Calculated properties

Fe5Co4Mn (P4/mmm) / PBEsol / magnetic moment: 2.1 μ_B/atom
LaCeBr6 (P-6), -2% uniaxial strain along [11-20] / PBE+D3(BJ)+U / magnetic moment: 0.1 μ_B/atom
Suzuki phase Na6MnCl8, uniaxial strain ε = -3% along [110] / PBEsol / magnetic moment: 0.3 μ_B/atom
CuCo3PtNi3 (P-4m2) / TPSS / magnetic moment: 0.9 μ_B/atom